Calculated properties

rhombohedral Al7P5As2 (#160), Te dopant on an As site (site 1 of 2), 1/8 substitution; r2SCAN+D3(BJ); substitutional energy: 1.43 eV